Simulation summary

4H-SiC, point defect Zn_Si, 4H polytype, charge -1, spin 1/2, on the hexagonal site of Si, about Cs symmetry, nucleus: C with 4 Si at 1.88 to 1.90 Å, 5.99 Å from the atom with the most spin, mean of 2 alike | HSE06 | smallest-magnitude principal value of the ¹³C hyperfine tensor: 1.18 MHz | ¹³C hyperfine principal value A2 (intermediate in magnitude): 1.21 MHz | principal ¹³C hyperfine coupling constant of largest magnitude: 9.13 MHz | core contribution to A_iso(¹³C): -2.92 MHz